Calculated properties

## cubic AlMgPt6 (space group No. 225)
PET-OMat-S (machine-learned potential) results
E_form: -0.65 eV atom⁻¹

## tetragonal BaN2Ti (space group No. 129)
HSE06 results
remark: doubtful
electron effective mass m*: 0.32 mₑ

## rhombohedral Al3Ga2PSb4 (space group No. 160), +3% shear strain between [0001] and [11-20]
r²SCAN+D4 results
strain energy: 2.425 meV atom⁻¹
τ_shear: 0.959 GPa

## orthorhombic K2Li4PSb (space group No. 25)
PBEsol+D3(BJ) results
calculated minimum direct band gap: 0.999 eV